First-principles data

Formula, Symmetry, Case, Theory, Remark, Result
tetragonal Al3AgAs2Te2, P-4m2, -, PBEsol+D3(BJ), -, bulk modulus 65 GPa
tetragonal MgK2GeSe4, I-42m, -, r2SCAN+D3(BJ), doubtful, hole mass (harmonic mean over directions) 1.264 m_e
cubic TlK3F4, Pm-3m, -, r²SCAN, -, density 4.204 g/cm³; mean distance to the nearest neighbour 2.698 Å; lattice constant a 5.396 Å; mean distance from K to its 6 nearest neighbours 2.698 Å
Sn2Zn3Te5, I-4m2, -, BLYP, doubtful: the gap is so narrow that the bands may be inverted, hole mass (harmonic mean over directions) 0.312 m_e
monoclinic AuAgPt2, P2/m, -1% isotropic strain within the (001) plane, r2SCAN+SOC, -, volume 15.9 Å³ per atom
1T-palladium diselenide, -, "ε_[0001] = +1%, uniaxial", r²SCAN, -, "density of states within about 0.2 eV of the Fermi level 0.373 states/eV per atom; mean Fermi velocity 4.872 10⁵ m/s; energy relative to the unstrained cell 0.207 meV/atom; uniaxial stress, positive in tension 0.272 GPa"
tetragonal Zn4HfY3, P4/mmm, -, r²SCAN, -, density 6.910 g/cm³; mean distance to the nearest neighbour 2.986 Å; lattice constant a 3.474 Å; lattice constant c 14.07 Å; mean distance from the Y site to its 8 nearest neighbours 3.078 Å
tetragonal CdTiMg2, P4/mmm, -, MACE-MPA-0 (machine-learned potential), not the ground state, elastic constant C44 51.58 GPa; Poisson's ratio (Hill average) 0.268